Relaxed structures from a DFT study of Ir(hfac)(CO)2 adsorbed on Ir(211) precovered with 5.5 O per nm²

They can include metastable forms and reference structures, such as a clean host or a free molecule. Learned potentials proposed many of the starting structures, and made any amorphous part.

A slab (Ir120O10), relaxed in rev-vdW-DF2 with the first 60 atoms held:
130
Lattice="13.643 0 0 -2.7286 13.3674 0 0 0 27.5" pbc="T T F"
Ir 6.822 0 6
Ir -0.273 1.337 6
Ir 6.276 2.674 6
Ir -0.819 4.01 6
Ir 5.73 5.347 6
Ir -1.364 6.684 6
Ir 5.184 8.02 6
Ir -1.91 9.357 6
Ir 4.639 10.694 6
Ir -2.456 12.031 6
Ir 2.183 0.446 6.788
Ir 8.732 1.782 6.788
Ir 1.637 3.119 6.788
Ir 8.186 4.456 6.788
Ir 1.091 5.792 6.788
Ir 7.64 7.129 6.788
Ir 0.546 8.466 6.788
Ir 7.094 9.803 6.788
Ir 0 11.139 6.788
Ir 6.549 12.476 6.788
Ir 11.187 0.891 7.575
Ir 4.093 2.228 7.575
Ir 10.642 3.565 7.575
Ir 3.547 4.901 7.575
Ir 10.096 6.238 7.575
Ir 3.002 7.575 7.575
Ir 9.55 8.912 7.575
Ir 2.456 10.248 7.575
Ir 9.004 11.585 7.575
Ir 1.91 12.922 7.575
Ir 0 0 8.363
Ir 6.549 1.337 8.363
Ir -0.546 2.674 8.363
Ir 6.003 4.01 8.363
Ir -1.091 5.347 8.363
Ir 5.457 6.684 8.363
Ir -1.637 8.02 8.363
Ir 4.912 9.357 8.363
Ir -2.183 10.694 8.363
Ir 4.366 12.031 8.363
Ir 9.004 0.446 9.151
Ir 1.91 1.782 9.151
Ir 8.459 3.119 9.151
Ir 1.364 4.456 9.151
Ir 7.913 5.792 9.151
Ir 0.819 7.129 9.151
Ir 7.367 8.466 9.151
Ir 0.273 9.803 9.151
Ir 6.822 11.139 9.151
Ir -0.273 12.476 9.151
Ir 4.366 0.891 9.938
Ir 10.914 2.228 9.938
Ir 3.82 3.565 9.938
Ir 10.369 4.901 9.938
Ir 3.274 6.238 9.938
Ir 9.823 7.575 9.938
Ir 2.729 8.912 9.938
Ir 9.277 10.248 9.938
Ir 2.183 11.585 9.938
Ir 8.732 12.922 9.938
Ir 6.802 0.006 10.721
Ir 13.334 1.334 10.708
Ir 6.245 2.671 10.749
Ir 12.801 4.007 10.703
Ir 5.707 5.338 10.731
Ir 12.25 6.685 10.717
Ir 5.17 8.023 10.695
Ir 11.701 9.349 10.716
Ir 4.62 10.685 10.7
Ir 11.158 12.024 10.702
Ir 8.728 1.785 11.428
Ir 0.523 8.471 11.447
Ir 2.134 0.44 11.48
Ir 1.601 3.095 11.495
Ir 8.151 4.445 11.498
Ir 1.046 5.787 11.496
Ir 7.617 7.12 11.455
Ir 7.08 9.799 11.46
Ir -0.041 11.142 11.508
Ir 6.52 12.482 11.476
Ir 3.543 4.907 12.24
Ir 3.018 7.586 12.25
Ir 1.924 12.923 12.24
Ir 11.169 0.887 12.298
Ir 4.091 2.191 12.268
Ir 10.632 3.567 12.293
Ir 10.108 6.247 12.3
Ir 9.552 8.911 12.3
Ir 2.452 10.273 12.275
Ir 8.996 11.579 12.29
Ir 13.09 2.67 13.084
Ir 12.527 5.33 13.068
Ir 5.463 6.71 13.125
Ir 11.97 8.009 13.14
Ir 4.932 9.356 13.129
Ir 11.442 10.723 13.09
Ir 4.377 11.99 13.101
Ir 10.861 13.359 13.062
Ir 6.504 1.307 13.191
Ir 6.063 4.057 13.22
Ir 8.982 0.416 13.807
Ir 8.483 3.104 13.806
Ir 1.374 4.438 13.804
Ir 7.938 5.828 13.78
Ir 7.334 8.465 13.768
Ir 6.805 11.145 13.766
Ir -0.378 12.453 13.844
Ir 1.883 1.822 13.875
Ir 0.842 7.088 13.863
Ir 0.291 9.876 13.86
Ir 3.738 3.579 14.527
Ir 3.191 6.251 14.487
Ir 2.708 8.904 14.493
Ir 4.274 0.896 14.592
Ir 2.204 11.488 14.61
Ir 11.004 2.24 14.666
Ir 10.379 4.862 14.657
Ir 9.754 7.607 14.663
Ir 9.257 10.233 14.657
Ir 8.723 12.949 14.661
O -0.502 8.259 14.824
O 7.665 1.569 14.887
O 5.502 3.913 15.132
O 2.327 0.466 15.332
O 2.322 12.919 15.807
O 10.391 6.298 15.942
O 11.483 0.946 16.02
O 10.933 3.63 16.024
O 9.708 8.956 16.04
O 9.291 11.65 15.968
